* diffusion of the pair of substitutional Al and a vacancy on Ni sites along the (011) twin boundary in MnP-type NiSi: GGA-PBEsol (remark: not checked against measurements) segregation energy referenced to the identical defect in bulk NiSi (negative values favor segregation) -0.74 eV
* 2H-molybdenum disulfide, hydrogen-vacancy pair (H_i–V_Mo), 2H polytype, at the measured lattice, charge -3, atom: Mo with 6 S at 2.35 to 2.41 Å, 3.2 Å from the defect: HSE06 ΔSCF on r2SCAN geometries (remark: such values missed their lab check, which had only other elements; an unsure alignment) Mo 3d core-level shift relative to the perfect crystal -1.54 eV
* reaction Al(hfac)I2* → Al(hfac)I* + I* on Al/Cu-terminated θ-CuAl2(101), hfac: hexafluoroacetylacetonate: RPBE//rev-vdW-DF2 (remark: this method puts whole depositions too far uphill) reaction energy with each species adsorbed separately -0.76 eV
* Si(111):H (1 H per top Si) + 2.6 HF/nm², recoil ejection of F from the surface, kick along the outward normal to the F atom, which has 1 F-Si bond to the surface and is outermost, 1.15 nm² cell at 0 K: r2SCAN meta-GGA (remark: this method missed its lab check on differences between elements' cohesive energies) energy to remove a neutral F atom to infinity without relaxation 6.76 eV
* RhAl in Pm-3m, Ta migration by the vacancy mechanism, on Al's site, paired with a vacancy of Al: optB86b-vdW on r2SCAN geometries (remark: not checked against measurements; may not be converged with the cell's size) binding energy of the solute–vacancy pair (positive values mean binding) 0.19 eV
* dissociation of adsorbed TaCl into adsorbed Ta and Cl on Si-terminated TaSi2(10-12) precovered with 5.2 Cl per nm², 1.53 nm² cell: r2SCAN+rVV10//rev-vdW-DF2 (remark: the same calculation in rev-vdW-DF2 missed its lab check on clean surfaces' barriers; the layer rearranges into a higher form than its reference, and a lower one may exist; the barrier may be too high, as the path starts above the reactants' lowest state; the saddle has no imaginary mode on a rigid slab; the surface itself rearranges; the barrier may be too low, as DFT didn't follow the whole path) activation energy from the adsorbed reactant 3.76 eV
* the reaction HCOOH* → CHOH* + O* on Mo(321) precovered with 1.8 acac per nm², 1.67 nm² cell, acac: acetylacetonate: optB88-vdW//rev-vdW-DF2 (remark: the same calculation in rev-vdW-DF2 missed its lab check on clean surfaces' barriers; the layer has a lower arrangement that the search missed; the clean surface's cell may differ in width) change in apparent activation energy relative to the clean surface, both measured from the gas phase 0.25 eV
* freestanding (-111)-oriented monoclinic Hf0.5Zr0.5O2 (P21/c) thin film with a thickness of 6 cation layers, Hf and Zr in alternate planes, bare, doped with 1 Y for Hf and 1 interstitial H per 44 Å² cell, dopants in the second cation layer: r2SCAN+rVV10 (remark: not checked against measurements) Y solution energy with bixbyite Y2O3 and H2O as sources and monoclinic HfO2 as sink 0.023 eV per Y, change in E_vac(dopant side) − E_vac(far side) due to doping 0.08 eV